Simulation summary

crystal & system & method & remark & d(Co–O), mean over bonds between added atoms and substrate [angstrom] & d(Si–O), mean over bonds between added atoms and substrate [angstrom] \\
\hline
Si-terminated fluorite CoSi2(100) with 15.9 O atoms per nm², deposited at random and annealed & mean of 2 samples, 113 Å² surface cell & r²SCAN & the bare face reconstructs in this cell & 2.04 & 1.68 \\